Simulation summary

- HfH(cyclo[CCHCHCHCH])(NH)Cl adsorbed on Hf/N-terminated HfN(100): rev-vdW-DF2 nearest-neighbour Hf_ads–N_surf distance 2.11 angstrom, shortest bond from adsorbate Hf to surface Hf 3.07 angstrom, nearest-neighbour C_ads–Hf_surf distance 2.38 angstrom, nearest-neighbour Cl_ads–Hf_surf distance 2.63 angstrom, nearest-neighbour H_ads–Hf_surf distance 2.01 angstrom, nearest-neighbour N_ads–Hf_surf distance 2.11 angstrom